Relaxed structures from a DFT study of interstitial Li at the Si core of the basal 30° Shockley partial in SiC (P63mc)

They can include metastable forms and reference structures, such as a clean host or a free molecule. Learned potentials proposed many of the starting structures, and made any amorphous part.

The defect in the perfect supercell (C448LiSi448, charge -1), relaxed in r2SCAN:
897
Lattice="18.6574 -20.1532 -1.5388 18.6574 20.1532 1.5388 0 0 12.3107" pbc="T T T"
Si 17.771 -17.626 0
C 17.768 -15.738 -0.005
Si 15.99 -15.111 -0.004
Si 21.326 -15.11 -0.004
C 15.993 -13.225 0
C 21.325 -13.224 -0.001
Si 14.216 -12.593 0
Si 19.549 -12.593 0
Si 24.879 -12.595 0
C 14.219 -10.7 0.002
C 19.549 -10.7 0.002
C 24.88 -10.701 0.002
Si 10.665 -10.077 0.001
Si 15.995 -10.075 0.002
Si 21.326 -10.075 0.002
Si 26.656 -10.077 0.002
C 10.665 -8.188 -0.001
C 15.995 -8.188 0
C 21.324 -8.188 0
C 26.655 -8.189 0.001
Si 7.112 -7.56 -0.002
Si 12.441 -7.557 -0.001
Si 17.771 -7.557 0
Si 23.101 -7.557 0
Si 28.431 -7.559 0
C 7.111 -5.665 -0.005
C 12.44 -5.663 -0.003
C 17.77 -5.662 -0.002
C 23.099 -5.663 -0.002
C 28.429 -5.664 -0.003
Si 5.338 -5.043 -0.006
Si 10.664 -5.039 -0.004
Si 15.993 -5.038 -0.002
Si 21.323 -5.038 -0.002
Si 26.652 -5.039 -0.002
Si 31.98 -5.042 -0.004
C 5.343 -3.153 -0.004
C 10.666 -3.151 -0.002
C 15.995 -3.15 -0.001
C 21.324 -3.15 0
C 26.653 -3.151 0.001
C 31.984 -3.151 0
Si 3.576 -2.52 -0.012
Si 8.891 -2.519 -0.002
Si 14.218 -2.519 -0.001
Si 19.547 -2.519 0
Si 24.876 -2.519 0.001
Si 30.202 -2.52 0.001
C 3.561 -0.627 0.004
C 8.89 -0.625 0.002
C 14.219 -0.625 0.002
C 19.549 -0.625 0.002
C 24.879 -0.625 0.003
C 30.206 -0.625 0.004
C 35.542 -0.631 0.005
Si 5.341 0.001 0.003
Si 10.667 0 0.001
Si 15.996 0 0.001
Si 21.325 0 0.002
Si 26.654 0 0.004
Si 31.975 0.004 -0.001
C 18.662 -18.251 1.543
Si 20.446 -17.624 1.539
C 15.102 -15.735 1.536
C 20.436 -15.735 1.534
Si 18.658 -15.111 1.535
C 13.328 -13.225 1.539
C 18.659 -13.225 1.538
C 23.99 -13.226 1.538
Si 16.882 -12.593 1.539
Si 22.214 -12.593 1.539
C 11.553 -10.701 1.541
C 16.884 -10.7 1.541
C 22.215 -10.7 1.541
Si 13.33 -10.076 1.54
Si 18.661 -10.075 1.541
Si 23.991 -10.076 1.541
C 8 -8.189 1.538
C 13.329 -8.188 1.538
C 18.66 -8.188 1.539
C 23.99 -8.188 1.539
C 29.32 -8.189 1.539
Si 9.777 -7.558 1.538
Si 15.106 -7.557 1.538
Si 20.436 -7.557 1.539
Si 25.766 -7.558 1.539
C 9.776 -5.663 1.535
C 15.105 -5.662 1.536
C 20.434 -5.662 1.537
C 25.764 -5.663 1.536
C 31.094 -5.664 1.535
Si 8 -5.04 1.535
Si 13.329 -5.039 1.536
Si 18.658 -5.038 1.537
Si 23.988 -5.039 1.537
Si 29.316 -5.04 1.536
C 8.002 -3.151 1.537
C 13.33 -3.15 1.538
C 18.659 -3.15 1.539
C 23.988 -3.15 1.54
C 29.318 -3.151 1.54
Si 6.23 -2.519 1.538
Si 11.554 -2.519 1.538
Si 16.883 -2.519 1.539
Si 22.212 -2.519 1.54
Si 27.54 -2.519 1.54
Si 32.865 -2.518 1.541
C 0.898 -0.631 1.545
C 6.226 -0.625 1.542
C 11.555 -0.625 1.54
C 16.884 -0.624 1.541
C 22.214 -0.625 1.542
C 27.544 -0.625 1.543
C 32.858 -0.622 1.545
Si 2.682 0.004 1.543
Si 8.004 0 1.541
Si 13.331 -0.001 1.54
Si 18.66 -0.001 1.541
Si 23.99 0 1.542
Si 29.317 0.001 1.544
Si 34.595 0.04 1.545
C 2.668 1.888 1.538
C 8 1.888 1.538
C 13.33 1.888 1.538
C 18.66 1.888 1.539
C 23.989 1.888 1.54
C 29.319 1.889 1.541
C 34.647 1.903 1.54
Si 4.45 2.521 1.537
Si 9.777 2.519 1.538
Si 15.106 2.518 1.538
Si 20.436 2.518 1.539
Si 25.765 2.519 1.54
Si 31.093 2.522 1.54
C 4.442 4.414 1.534
C 9.774 4.413 1.535
C 15.105 4.413 1.536
C 20.435 4.413 1.537
C 25.765 4.414 1.537
C 31.095 4.415 1.535
Si 7.998 5.038 1.535
Si 13.328 5.037 1.536
Si 18.658 5.036 1.537
Si 23.988 5.037 1.537
Si 29.317 5.039 1.536
C 7.998 6.926 1.538
C 13.329 6.926 1.538
C 18.66 6.926 1.539
C 23.99 6.926 1.539
C 29.32 6.927 1.539
Si 11.552 7.556 1.539
Si 16.883 7.555 1.539
Si 22.213 7.556 1.539
Si 27.543 7.557 1.539
C 11.553 9.451 1.541
C 16.884 9.451 1.542
C 22.215 9.451 1.541
C 27.546 9.452 1.541
Si 13.329 10.073 1.541
Si 18.661 10.073 1.541
Si 23.993 10.074 1.54
C 13.328 11.963 1.539
C 18.66 11.963 1.538
C 23.993 11.962 1.537
Si 15.103 12.59 1.538
Si 20.437 12.591 1.537
C 15.101 14.489 1.533
C 20.435 14.49 1.533
Si 18.657 15.105 1.534
C 18.657 17.009 1.543
Si 16.839 17.577 1.467
Si 17.768 -17.624 3.085
C 17.768 -15.735 3.073
Si 15.991 -15.11 3.075
Si 21.325 -15.112 3.075
C 15.993 -13.224 3.078
C 21.325 -13.225 3.077
Si 14.216 -12.593 3.078
Si 19.549 -12.593 3.078
Si 24.879 -12.595 3.077
C 14.219 -10.7 3.08
C 19.549 -10.7 3.08
C 24.88 -10.701 3.08
Si 10.665 -10.077 3.079
Si 15.995 -10.075 3.079
Si 21.326 -10.076 3.08
Si 26.656 -10.077 3.08
C 10.665 -8.189 3.077
C 15.995 -8.188 3.078
C 21.325 -8.188 3.078
C 26.655 -8.189 3.078
Si 7.112 -7.56 3.077
Si 12.441 -7.557 3.077
Si 17.771 -7.557 3.077
Si 23.101 -7.557 3.078
Si 28.431 -7.559 3.078
C 7.112 -5.665 3.074
C 12.44 -5.663 3.075
C 17.77 -5.662 3.075
C 23.099 -5.663 3.075
C 28.429 -5.664 3.074
Si 5.337 -5.043 3.075
Si 10.664 -5.039 3.074
Si 15.993 -5.038 3.075
Si 21.323 -5.039 3.076
Si 26.652 -5.039 3.075
Si 31.979 -5.042 3.075
C 5.343 -3.153 3.078
C 10.666 -3.151 3.076
C 15.995 -3.15 3.077
C 21.324 -3.15 3.078
C 26.653 -3.151 3.079
C 31.983 -3.151 3.079
Si 3.577 -2.521 3.088
Si 8.891 -2.519 3.077
Si 14.218 -2.519 3.077
Si 19.547 -2.519 3.078
Si 24.876 -2.519 3.079
Si 30.202 -2.52 3.08
C 3.561 -0.627 3.083
C 8.891 -0.625 3.08
C 14.219 -0.625 3.079
C 19.549 -0.625 3.08
C 24.879 -0.625 3.081
C 30.206 -0.625 3.085
C 35.542 -0.632 3.088
Si 0.034 0.04 3.133
Si 5.341 0.001 3.08
Si 10.667 0 3.079
Si 15.996 0 3.079
Si 21.325 0 3.08
Si 26.654 0 3.082
Si 31.975 0.004 3.089
C 5.335 1.888 3.077
C 10.665 1.888 3.077
C 15.995 1.888 3.078
C 21.325 1.888 3.079
C 26.654 1.888 3.079
C 31.984 1.89 3.081
Si 7.113 2.52 3.076
Si 12.442 2.519 3.077
Si 17.771 2.518 3.078
Si 23.101 2.519 3.078
Si 28.43 2.52 3.079
Si 33.755 2.529 3.084
C 7.108 4.414 3.074
C 12.439 4.413 3.075
C 17.77 4.413 3.075
C 23.1 4.413 3.076
C 28.43 4.414 3.075
Si 5.333 5.039 3.074
Si 10.663 5.037 3.075
Si 15.993 5.037 3.075
Si 21.324 5.037 3.076
Si 26.653 5.038 3.076
Si 31.981 5.041 3.075
C 10.663 6.926 3.077
C 15.994 6.926 3.077
C 21.325 6.926 3.078
C 26.655 6.926 3.078
Si 8.887 7.557 3.077
Si 14.217 7.556 3.078
Si 19.548 7.556 3.078
Si 24.878 7.557 3.078
Si 30.208 7.559 3.078
C 8.888 9.452 3.08
C 14.219 9.451 3.08
C 19.55 9.451 3.08
C 24.881 9.451 3.08
Si 10.664 10.075 3.08
Si 15.995 10.072 3.08
Si 21.327 10.074 3.08
Si 26.657 10.075 3.079
C 15.994 11.963 3.078
C 21.327 11.964 3.077
Si 12.438 12.593 3.077
Si 17.771 12.589 3.076
Si 23.107 12.588 3.076
C 17.768 14.488 3.071
C 23.109 14.482 3.072
Si 15.991 15.105 3.073
Si 21.338 15.091 3.072
C 15.998 17.01 3.078
C 21.371 16.982 3.076
Si 19.638 17.577 3.076
Li 17.775 18.753 3.084
C 18.66 -18.263 4.618
Si 20.439 -17.631 4.617
C 15.103 -15.739 4.612
C 20.434 -15.738 4.611
Si 18.658 -15.111 4.613
C 13.328 -13.226 4.616
C 18.659 -13.225 4.616
C 23.99 -13.226 4.616
Si 16.883 -12.593 4.617
Si 22.214 -12.594 4.616
C 11.553 -10.701 4.618
C 16.884 -10.7 4.619
C 22.215 -10.7 4.619
Si 13.33 -10.076 4.618
Si 18.661 -10.075 4.618
Si 23.991 -10.076 4.619
C 8 -8.189 4.616
C 13.33 -8.188 4.616
C 18.66 -8.188 4.617
C 23.989 -8.188 4.617
C 29.32 -8.19 4.617
Si 9.777 -7.558 4.616
Si 15.106 -7.557 4.616
Si 20.436 -7.557 4.617
Si 25.766 -7.558 4.617
C 9.776 -5.663 4.613
C 15.105 -5.662 4.614
C 20.435 -5.662 4.614
C 25.764 -5.663 4.614
C 31.093 -5.665 4.612
Si 8 -5.04 4.613
Si 13.329 -5.039 4.614
Si 18.658 -5.038 4.614
Si 23.987 -5.039 4.615
Si 29.315 -5.04 4.614
C 8.003 -3.151 4.615
C 13.33 -3.15 4.615
C 18.659 -3.15 4.616
C 23.988 -3.15 4.617
C 29.317 -3.151 4.618
Si 6.23 -2.52 4.618
Si 11.554 -2.519 4.616
Si 16.883 -2.519 4.616
Si 22.212 -2.519 4.617
Si 27.54 -2.519 4.618
Si 32.854 -2.521 4.627
C 0.905 -0.623 4.638
C 6.226 -0.625 4.62
C 11.555 -0.625 4.618
C 16.884 -0.624 4.618
C 22.214 -0.625 4.619
C 27.543 -0.625 4.621
C 32.876 -0.627 4.622
Si 2.683 0.004 4.627
Si 8.004 0 4.618
Si 13.331 0 4.618
Si 18.66 -0.001 4.618
Si 23.99 0 4.62
Si 29.317 0.001 4.623
Si 34.648 0.004 4.63
C 2.671 1.89 4.617
C 8 1.888 4.615
C 13.33 1.888 4.616
C 18.66 1.888 4.617
C 23.989 1.888 4.618
C 29.319 1.889 4.619
C 34.652 1.889 4.617
Si 4.45 2.521 4.616
Si 9.777 2.519 4.615
Si 15.107 2.518 4.616
Si 20.436 2.518 4.617
Si 25.765 2.519 4.618
Si 31.093 2.522 4.619
C 4.443 4.415 4.612
C 9.774 4.413 4.613
C 15.105 4.413 4.614
C 20.435 4.413 4.614
C 25.765 4.414 4.614
C 31.095 4.415 4.613
Si 7.998 5.038 4.613
Si 13.328 5.037 4.614
Si 18.658 5.036 4.614
Si 23.988 5.037 4.615
Si 29.317 5.039 4.614
C 7.998 6.926 4.616
C 13.329 6.926 4.616
C 18.66 6.926 4.616
C 23.99 6.926 4.616
C 29.32 6.927 4.616
Si 11.552 7.556 4.616
Si 16.883 7.555 4.617
Si 22.213 7.556 4.617
Si 27.543 7.558 4.617
C 11.553 9.451 4.619
C 16.884 9.451 4.619
C 22.215 9.451 4.619
C 27.546 9.452 4.619
Si 13.329 10.073 4.619
Si 18.661 10.073 4.619
Si 23.993 10.074 4.619
C 13.328 11.963 4.617
C 18.66 11.963 4.616
C 23.993 11.962 4.617
Si 15.103 12.59 4.615
Si 20.437 12.591 4.616
C 15.102 14.489 4.612
C 20.435 14.49 4.61
Si 18.657 15.105 4.61
C 18.655 17.012 4.608
Si 16.837 17.576 4.693
C 17.767 14.489 6.15
Si 17.77 -17.629 6.155
C 17.768 -15.737 6.15
Si 15.992 -15.112 6.151
Si 21.325 -15.113 6.151
C 15.994 -13.225 6.155
C 21.325 -13.225 6.154
Si 14.217 -12.594 6.155
Si 19.549 -12.593 6.155
Si 24.879 -12.595 6.155
C 14.219 -10.7 6.157
C 19.549 -10.7 6.157
C 24.88 -10.701 6.158
Si 10.665 -10.077 6.157
Si 15.995 -10.075 6.157
Si 21.326 -10.075 6.157
Si 26.656 -10.077 6.158
C 10.665 -8.189 6.155
C 15.995 -8.188 6.155
C 21.325 -8.188 6.156
C 26.654 -8.189 6.156
Si 7.111 -7.559 6.154
Si 12.441 -7.557 6.155
Si 17.771 -7.557 6.155
Si 23.101 -7.557 6.155
Si 28.43 -7.559 6.155
C 7.109 -5.664 6.151
C 12.44 -5.663 6.152
C 17.77 -5.662 6.153
C 23.099 -5.663 6.153
C 28.428 -5.664 6.152
Si 5.334 -5.04 6.151
Si 10.664 -5.039 6.152
Si 15.993 -5.038 6.153
Si 21.323 -5.039 6.153
Si 26.651 -5.039 6.153
Si 31.978 -5.044 6.154
C 5.335 -3.151 6.153
C 10.666 -3.151 6.154
C 15.995 -3.15 6.155
C 21.324 -3.15 6.156
C 26.652 -3.151 6.156
C 31.976 -3.153 6.161
Si 3.561 -2.519 6.157
Si 8.891 -2.519 6.155
Si 14.219 -2.519 6.155
Si 19.547 -2.519 6.156
Si 24.876 -2.519 6.157
Si 30.2 -2.52 6.159
C 3.564 -0.625 6.162
C 8.891 -0.625 6.157
C 14.219 -0.625 6.157
C 19.549 -0.625 6.158
C 24.879 -0.625 6.159
C 30.21 -0.625 6.161
C 35.543 -0.627 6.162
Si 0.005 0.005 6.17
Si 5.341 0.001 6.159
Si 10.667 0 6.157
Si 15.996 0 6.157
Si 21.325 -0.001 6.158
Si 26.654 0 6.159
Si 31.984 0.002 6.163
C 5.336 1.889 6.155
C 10.665 1.888 6.154
C 15.995 1.888 6.155
C 21.325 1.888 6.156
C 26.654 1.888 6.157
C 31.985 1.889 6.157
Si 7.113 2.52 6.154
Si 12.442 2.519 6.154
Si 17.771 2.518 6.155
Si 23.101 2.519 6.156
Si 28.429 2.52 6.157
Si 33.76 2.521 6.157
C 7.109 4.414 6.151
C 12.439 4.413 6.152
C 17.77 4.413 6.153
C 23.1 4.413 6.153
C 28.43 4.414 6.153
Si 5.333 5.039 6.152
Si 10.663 5.037 6.152
Si 15.993 5.036 6.153
Si 21.324 5.037 6.154
Si 26.653 5.038 6.153
Si 31.983 5.04 6.152
C 10.663 6.926 6.154
C 15.994 6.925 6.155
C 21.325 6.926 6.155
C 26.655 6.926 6.155
Si 8.887 7.557 6.155
Si 14.217 7.556 6.155
Si 19.548 7.556 6.156
Si 24.878 7.557 6.156
Si 30.208 7.559 6.156
C 8.888 9.451 6.158
C 14.219 9.45 6.158
C 19.55 9.451 6.158
C 24.881 9.451 6.158
Si 10.664 10.075 6.158
Si 15.995 10.073 6.158
Si 21.327 10.074 6.157
Si 26.657 10.075 6.157
C 15.994 11.963 6.156
C 21.326 11.964 6.155
Si 12.438 12.592 6.155
Si 17.771 12.59 6.155
Si 23.104 12.593 6.154
C 23.101 14.489 6.15
Si 15.984 15.091 6.161
Si 21.326 15.111 6.152
C 15.969 16.981 6.193
C 21.327 17.003 6.153
Si 19.554 17.636 6.161
C 18.66 -18.263 7.693
Si 20.439 -17.631 7.692
C 15.103 -15.739 7.69
C 20.434 -15.738 7.689
Si 18.659 -15.111 7.689
C 13.328 -13.226 7.694
C 18.659 -13.225 7.693
C 23.99 -13.226 7.693
Si 16.883 -12.593 7.694
Si 22.214 -12.594 7.693
C 11.554 -10.701 7.696
C 16.884 -10.7 7.696
C 22.214 -10.7 7.696
Si 13.33 -10.076 7.696
Si 18.661 -10.075 7.696
Si 23.991 -10.076 7.696
C 7.999 -8.189 7.694
C 13.33 -8.188 7.694
C 18.66 -8.188 7.694
C 23.989 -8.188 7.695
C 29.319 -8.19 7.695
Si 9.776 -7.558 7.693
Si 15.106 -7.557 7.694
Si 20.436 -7.557 7.694
Si 25.766 -7.558 7.694
C 9.775 -5.663 7.69
C 15.105 -5.662 7.691
C 20.435 -5.662 7.692
C 25.764 -5.663 7.692
C 31.091 -5.666 7.69
Si 7.999 -5.04 7.69
Si 13.329 -5.039 7.691
Si 18.658 -5.038 7.692
Si 23.987 -5.039 7.692
Si 29.314 -5.041 7.691
C 8.001 -3.151 7.692
C 13.33 -3.15 7.693
C 18.659 -3.15 7.694
C 23.988 -3.15 7.695
C 29.314 -3.152 7.695
Si 6.226 -2.519 7.693
Si 11.555 -2.519 7.693
Si 16.883 -2.519 7.694
Si 22.212 -2.519 7.695
Si 27.539 -2.519 7.696
Si 32.868 -2.52 7.696
C 0.896 -0.625 7.7
C 6.228 -0.625 7.697
C 11.555 -0.625 7.696
C 16.884 -0.625 7.696
C 22.214 -0.625 7.697
C 27.544 -0.625 7.699
C 32.876 -0.626 7.7
Si 2.675 0.002 7.698
Si 8.004 0 7.696
Si 13.331 0 7.695
Si 18.66 -0.001 7.696
Si 23.99 0 7.697
Si 29.319 0.001 7.699
Si 34.65 0.003 7.7
C 2.67 1.889 7.694
C 8.001 1.888 7.693
C 13.33 1.888 7.694
C 18.66 1.888 7.695
C 23.989 1.888 7.695
C 29.319 1.888 7.696
C 34.651 1.889 7.696
Si 4.448 2.52 7.693
Si 9.777 2.519 7.693
Si 15.107 2.518 7.694
Si 20.436 2.518 7.694
Si 25.765 2.519 7.695
Si 31.095 2.52 7.695
C 4.443 4.414 7.689
C 9.774 4.413 7.691
C 15.105 4.413 7.691
C 20.435 4.413 7.692
C 25.765 4.414 7.692
C 31.095 4.414 7.691
Si 7.998 5.038 7.691
Si 13.328 5.037 7.691
Si 18.659 5.036 7.692
Si 23.988 5.037 7.692
Si 29.318 5.039 7.692
C 7.998 6.926 7.693
C 13.329 6.925 7.694
C 18.66 6.925 7.694
C 23.99 6.926 7.694
C 29.32 6.927 7.694
Si 11.552 7.556 7.694
Si 16.883 7.555 7.694
Si 22.213 7.556 7.694
Si 27.543 7.557 7.694
C 16.884 9.45 7.697
C 11.553 9.45 7.697
C 22.215 9.451 7.697
C 27.546 9.452 7.696
Si 13.329 10.072 7.697
Si 18.661 10.073 7.696
Si 23.992 10.075 7.696
C 13.327 11.961 7.695
C 18.66 11.963 7.694
C 23.991 11.964 7.694
Si 15.102 12.586 7.696
Si 20.437 12.593 7.693
C 15.097 14.481 7.694
C 20.434 14.49 7.688
Si 18.658 15.111 7.69
C 18.658 17.002 7.693
Si 16.883 17.632 7.71
Si 17.769 -17.624 9.225
C 17.768 -15.735 9.227
Si 15.991 -15.11 9.228
Si 21.325 -15.111 9.227
C 15.993 -13.224 9.232
C 21.325 -13.225 9.232
Si 14.216 -12.593 9.233
Si 19.549 -12.593 9.232
Si 24.879 -12.595 9.232
C 14.219 -10.7 9.235
C 19.549 -10.7 9.235
C 24.88 -10.701 9.235
Si 10.665 -10.077 9.234
Si 15.995 -10.075 9.235
Si 21.326 -10.075 9.235
Si 26.656 -10.077 9.235
C 10.665 -8.189 9.232
C 15.995 -8.188 9.233
C 21.325 -8.188 9.233
C 26.654 -8.189 9.234
Si 7.111 -7.559 9.232
Si 12.441 -7.557 9.232
Si 17.771 -7.557 9.233
Si 23.101 -7.557 9.233
Si 28.43 -7.559 9.233
C 7.109 -5.664 9.228
C 12.44 -5.663 9.23
C 17.77 -5.662 9.23
C 23.099 -5.663 9.231
C 28.428 -5.664 9.23
Si 5.334 -5.04 9.228
Si 10.664 -5.039 9.229
Si 15.993 -5.038 9.231
Si 21.323 -5.039 9.231
Si 26.651 -5.04 9.231
Si 31.978 -5.044 9.228
C 5.336 -3.151 9.231
C 10.666 -3.151 9.231
C 15.995 -3.15 9.232
C 21.324 -3.15 9.233
C 26.652 -3.151 9.234
C 31.977 -3.154 9.23
Si 3.562 -2.52 9.23
Si 8.891 -2.519 9.231
Si 14.219 -2.519 9.232
Si 19.547 -2.519 9.233
Si 24.876 -2.519 9.234
Si 30.201 -2.52 9.233
C 3.564 -0.625 9.235
C 8.891 -0.625 9.235
C 14.219 -0.625 9.235
C 19.549 -0.625 9.235
C 24.878 -0.625 9.236
C 30.21 -0.625 9.238
C 35.543 -0.627 9.24
Si 0.005 0.005 9.229
Si 5.341 0.001 9.234
Si 10.667 0 9.234
Si 15.996 0 9.234
Si 21.325 -0.001 9.235
Si 26.654 0 9.236
Si 31.984 0.002 9.236
C 5.336 1.889 9.232
C 10.665 1.888 9.232
C 15.995 1.888 9.233
C 21.325 1.888 9.234
C 26.654 1.888 9.235
C 31.985 1.889 9.235
Si 7.113 2.52 9.231
Si 12.442 2.519 9.232
Si 17.771 2.518 9.233
Si 23.101 2.519 9.234
Si 28.429 2.52 9.234
Si 33.76 2.522 9.232
C 7.109 4.414 9.229
C 12.439 4.413 9.23
C 17.77 4.413 9.231
C 23.1 4.413 9.231
C 28.43 4.414 9.23
Si 5.333 5.039 9.229
Si 10.663 5.037 9.23
Si 15.993 5.036 9.231
Si 21.324 5.037 9.231
Si 26.653 5.038 9.231
Si 31.983 5.04 9.229
C 10.663 6.926 9.232
C 15.994 6.925 9.233
C 21.325 6.926 9.233
C 26.655 6.926 9.233
Si 8.887 7.557 9.233
Si 14.217 7.555 9.233
Si 19.548 7.556 9.233
Si 24.878 7.557 9.233
Si 30.209 7.558 9.233
C 14.218 9.45 9.236
C 8.887 9.451 9.236
C 19.55 9.451 9.236
C 24.88 9.451 9.235
Si 10.664 10.074 9.235
Si 15.995 10.071 9.235
Si 21.327 10.074 9.235
Si 26.657 10.076 9.235
C 15.995 11.96 9.233
C 21.326 11.964 9.232
Si 12.437 12.591 9.233
Si 17.77 12.591 9.232
Si 23.103 12.594 9.232
C 17.767 14.488 9.227
C 23.1 14.49 9.228
Si 15.989 15.107 9.229
Si 21.325 15.112 9.228
C 15.988 16.998 9.234
C 21.326 17.002 9.231
Si 19.552 17.634 9.233
Si 18.692 -20.112 10.728
C 18.663 -18.25 10.769
Si 20.446 -17.624 10.769
C 15.102 -15.735 10.766
C 20.436 -15.735 10.767
Si 18.658 -15.111 10.767
C 13.328 -13.225 10.771
C 18.659 -13.225 10.771
C 23.99 -13.226 10.771
Si 16.882 -12.593 10.771
Si 22.214 -12.593 10.771
C 11.553 -10.701 10.774
C 16.884 -10.7 10.774
C 22.215 -10.7 10.774
Si 13.33 -10.076 10.773
Si 18.661 -10.075 10.774
Si 23.991 -10.076 10.774
C 8 -8.189 10.771
C 13.329 -8.188 10.771
C 18.66 -8.188 10.772
C 23.99 -8.188 10.773
C 29.32 -8.19 10.772
Si 9.777 -7.558 10.771
Si 15.106 -7.557 10.771
Si 20.436 -7.557 10.772
Si 25.766 -7.558 10.772
C 9.775 -5.663 10.768
C 15.105 -5.662 10.769
C 20.435 -5.662 10.77
C 25.764 -5.663 10.77
C 31.093 -5.665 10.768
Si 8 -5.04 10.767
Si 13.329 -5.039 10.769
Si 18.658 -5.038 10.77
Si 23.987 -5.039 10.77
Si 29.316 -5.041 10.769
C 8.003 -3.151 10.769
C 13.33 -3.15 10.771
C 18.659 -3.15 10.772
C 23.988 -3.15 10.773
C 29.317 -3.151 10.773
Si 6.23 -2.52 10.768
Si 11.554 -2.519 10.771
Si 16.883 -2.519 10.772
Si 22.212 -2.519 10.773
Si 27.54 -2.519 10.773
Si 32.855 -2.521 10.766
C 0.905 -0.622 10.763
C 6.226 -0.625 10.775
C 11.555 -0.625 10.774
C 16.884 -0.625 10.774
C 22.214 -0.624 10.775
C 27.543 -0.625 10.776
C 32.876 -0.626 10.779
Si 2.683 0.004 10.77
Si 8.004 0 10.774
Si 13.331 -0.001 10.773
Si 18.66 -0.001 10.774
Si 23.99 0 10.775
Si 29.317 0.001 10.775
Si 34.648 0.004 10.77
C 2.671 1.89 10.771
C 8.001 1.888 10.771
C 13.33 1.888 10.771
C 18.66 1.888 10.772
C 23.989 1.888 10.773
C 29.319 1.889 10.774
C 34.652 1.888 10.774
Si 4.45 2.521 10.769
Si 9.777 2.519 10.771
Si 15.107 2.518 10.771
Si 20.436 2.518 10.772
Si 25.765 2.519 10.773
Si 31.093 2.522 10.771
C 4.443 4.415 10.767
C 9.774 4.413 10.768
C 15.105 4.413 10.769
C 20.435 4.413 10.77
C 25.765 4.414 10.77
C 31.095 4.415 10.768
Si 7.998 5.038 10.768
Si 13.328 5.037 10.769
Si 18.658 5.036 10.77
Si 23.988 5.037 10.77
Si 29.317 5.039 10.769
C 7.998 6.926 10.771
C 13.329 6.925 10.771
C 18.66 6.925 10.772
C 23.99 6.926 10.772
C 29.32 6.927 10.772
Si 11.552 7.556 10.772
Si 16.883 7.555 10.772
Si 22.213 7.556 10.772
Si 27.543 7.558 10.772
C 16.885 9.45 10.775
C 11.553 9.45 10.774
C 22.215 9.451 10.774
C 27.546 9.452 10.774
Si 13.329 10.072 10.774
Si 18.661 10.073 10.774
Si 23.992 10.075 10.773
C 13.327 11.961 10.772
C 18.66 11.963 10.771
C 23.991 11.964 10.771
Si 15.102 12.586 10.769
Si 20.437 12.593 10.77
C 15.097 14.481 10.762
C 20.434 14.489 10.766
Si 18.658 15.11 10.765
C 18.658 17.002 10.771
Si 16.883 17.632 10.759
C 5.335 1.888 12.31
C 10.665 1.888 12.31
C 15.995 1.888 12.311
C 21.325 1.888 12.312
C 26.654 1.888 12.312
C 31.983 1.89 12.312
Si 7.113 2.52 12.309
Si 12.442 2.519 12.31
Si 17.771 2.518 12.311
Si 23.101 2.519 12.311
Si 28.43 2.52 12.312
Si 33.755 2.529 12.305
C 7.108 4.414 12.307
C 12.439 4.413 12.308
C 17.77 4.413 12.308
C 23.1 4.413 12.309
C 28.43 4.414 12.308
Si 5.333 5.039 12.306
Si 10.663 5.037 12.308
Si 15.993 5.036 12.308
Si 21.324 5.037 12.309
Si 26.653 5.038 12.309
Si 31.981 5.041 12.307
C 10.663 6.926 12.31
C 15.994 6.925 12.31
C 21.325 6.926 12.31
C 26.655 6.926 12.311
Si 8.887 7.557 12.31
Si 14.217 7.556 12.311
Si 19.548 7.556 12.311
Si 24.878 7.557 12.311
Si 30.208 7.559 12.311
C 8.888 9.451 12.313
C 14.219 9.45 12.313
C 19.55 9.451 12.313
C 24.881 9.451 12.312
Si 10.664 10.075 12.313
Si 15.995 10.072 12.313
Si 21.327 10.074 12.312
Si 26.657 10.075 12.312
C 15.994 11.963 12.31
C 21.326 11.964 12.31
Si 12.438 12.592 12.31
Si 17.771 12.59 12.309
Si 23.104 12.593 12.309
C 17.767 14.489 12.304
C 23.101 14.489 12.306
Si 15.984 15.09 12.296
Si 21.326 15.111 12.304
C 15.97 16.981 12.276
C 21.327 17.003 12.309
Si 19.554 17.635 12.305
